Relaxed structures from a DFT study of interstitial Si in Ga3AlP4 (P-43m)

They can include metastable forms and reference structures, such as a clean host or a free molecule. Learned potentials proposed many of the starting structures, and made any amorphous part.

A periodic cell (Al6Ga18P24Si, charge +1, atomic moments summing to 0.4 μB), relaxed in r2SCAN with forces of up to 0.11 eV/Å left:
49
Lattice="-5.4595 -5.4595 5.4595 -5.4595 5.4595 5.4595 -5.4595 0 -10.9189" pbc="T T T"
Ga -8.139 0.001 -8.179
P -9.505 -1.332 -6.793
P -6.801 1.357 -6.814
Ga -8.161 -2.738 -5.452
Al -5.459 -0.023 -5.46
Ga -8.183 2.706 -5.462
Al -10.897 -0.006 -5.43
P -9.521 -4.085 -4.082
P -12.248 -1.393 -4.086
P -6.812 -1.376 -4.092
P -9.538 1.358 -4.081
P -12.233 4.113 -4.076
Ga -10.897 -2.753 -2.712
Ga -13.554 -0.007 -2.711
Ga -8.182 -0.02 -2.736
Ga -2.882 -0.014 -2.747
Ga -10.895 2.713 -2.721
Ga -5.485 2.733 -2.72
P -6.856 -4.081 -1.379
P -9.548 -1.368 -1.363
P -6.819 1.341 -1.371
P -9.549 4.071 -1.354
P -4.119 -1.402 -1.339
P -12.249 1.371 -1.337
Ga -8.191 -2.731 0.003
Al -16.334 0.007 0.041
Al -10.93 -0.039 0.014
Al -5.464 -0.001 0.005
Ga -8.26 2.62 -0.04
P -9.583 -4.069 1.349
P -12.303 -1.39 1.371
P -6.851 -1.336 1.36
P -9.586 1.329 1.386
P -4.059 1.314 1.361
P -6.84 3.982 1.353
Ga -5.428 -2.578 2.718
Ga -13.653 -0.028 2.732
Ga -5.436 2.61 2.74
Ga -10.931 2.71 2.727
Ga -8.212 -0.001 2.75
P -9.584 -1.355 4.104
P -6.818 1.313 4.114
P -6.838 -4.051 4.165
Al -10.954 0.048 5.411
Ga -8.079 2.793 5.427
Ga -8.263 -2.652 5.526
P -9.461 1.408 6.8
Si -11.167 0.226 7.988
P -9.557 -1.366 9.525
